DFT results

Crystal, System, Method, Remark, Log10 of the rate constant of molecular desorption in s⁻¹ (150 °C)
pristine W(110), "tetrakis(tert-butoxo)hafnium adsorbed on a full inhibitor layer of trimethoxy(propyl)silane (bound by Si(nPr)(OMe)3 → SiC5H13O2* + CH2O* + ½ H2; 2.0 per nm²), surface cell area 1.48 nm²", transition-state theory on rev-vdW-DF2//r²SCAN+rVV10, not checked against measurements; with estimated vibrations, 11.4